First-principles data

* a-SiO2 surface with an areal OH density of 4.1 × 10¹⁴ cm⁻², reaction O-H* + MgCp2 → O-Mg(C5H5)* + CpH (first ligand exchange), 1.45 nm² cell: RPBE//r²SCAN+rVV10 (remark: not checked against measurements; a ligand has slipped in that state; one patch of a glass that a learned potential made; the reference surface relaxed to a lower form) adsorption energy before reaction (negative if bound) 0.27 eV
* amorphous HfO2 with 6.7 OH per nm², loss peak (mostly the O-H stretch of hydrogen-bonded OH bonded to two Hf) in the infrared difference spectrum (after less before, reacting groups only, field normal to the surface, 20 cm-1 line width) of the step O-H* + O-HfCl3* → (O)2HfCl2* + HCl (earlier: HfCl4 binds at O-H and loses Cl as HCl), 1.2 nm² cell: r²SCAN+rVV10 (remark: not checked against measurements; one small patch, and a learned potential made the glass; the product may have lower forms) infrared intensity lost (per cell, as that of one line of the same height) 300 km/mol